DFT results

At the r²SCAN+U level, monoclinic AgF₆FeNa (C2, #5) shows a calculated band gap of 1.1 eV.
At the HSE06 level, cubic OsTeZr (F4̄3m, #216) shows a calculated band gap of 0.8 eV.
At the r²SCAN+rVV10 level, Cs3IO(IO3)2 (P1) shows a calculated band gap of 1.4 eV.
According to HSE06, orthorhombic ClH₃Si (Cmc2₁, #36) has a calculated band gap of 6.8 eV.